First-principles data

With RPBE on r2SCAN geometries, we obtain for substitutional Li on the Ni site in amorphous Ni$_{50}$Zr$_{50}$ (mean over sites) (remark: not checked against measurements; a learned potential made the glass; only 1 site gave a value; sites were chosen for an easy hop of the host's atom) a dopant–vacancy pair binding energy, adjacent Ni vacancy, positive if attractive of -0.11 eV and an energy barrier for hopping into an adjacent Ni vacancy of 0.17 eV.